Simulation summary

dinickel germanide (Ni2Ge) (space group P-62m, hexagonal) by SCAN+rVV10 => volume 12 Å³ per atom
HgPt2Sc (space group P4/mmm, tetragonal) by WC => volume 17 Å³ per atom
SnNiPt3Cu3 (space group Amm2, orthorhombic) by PBEsol => volume 14 Å³ per atom
americium oxychloride (AmOCl), isolated sheet by PBEsol (remark: doubtful) => density of states within about 0.2 eV of the Fermi level 1.604 states/eV per atom, spin polarisation near the Fermi level 100 %
GaZnCuSe3 (space group Cm, monoclinic) by r²SCANh => theoretical smallest direct gap 0.322 eV
Hf3Si3N8 (space group R3, rhombohedral), +4.5% biaxial strain in (0001), no Poisson relaxation by PET-OMAD-S (machine-learned potential) => energy relative to the unstrained cell 43.59 meV/atom, mean in-plane stress, positive in tension 12.25 GPa
Ga10PtLa2 (space group I4/mmm, tetragonal) by r2SCAN => density of states within about 0.4 eV of the Fermi level 0.247 states/eV per atom
Pt9Cr2Ti (space group P4/mmm, tetragonal) by HSE06 => density of states within about 0.4 eV of the Fermi level 0.576 states/eV per atom, spin polarisation near the Fermi level 18.72 %, largest spin moment on one atom 3.426 μB